According to r2SCAN meta-GGA, a W_Ti center in rock-salt CTi (1 in every 16 substituted) has a density of states within about 0.4 eV of the Fermi level of 0.185 states/eV per atom.
According to PBE+D3(BJ), a 2D form of MgSbSe₃ in R-3 (layer number N = 1) has an electron affinity of 4.83 eV.